Computed values

| formula | system | method | q_B(reacting Ru, TS) from Bader charge analysis [e] | q_B(reacting C, TS) from Bader charge analysis [e] | q_B(reacting H, TS) from Bader charge analysis [e] |
|---|---|---|---|---|---|
| bare Ru(0001) | reaction Hf(OtBu)4 → C16H35HfO4* + H* (by C-H scission; Hf(OtBu)4 = tetrakis(tert-butoxo)hafnium) at a full inhibitor layer of bis(dimethylamino)dimethylsilane (bound by SiMe2(NMe2)2 → SiC6H17N2* + ½ H2; 1.9 per nm²), less one molecule per cell,, 1.57 nm² cell | r2SCAN+rVV10 | 0.07 | -0.17 | -0.05 |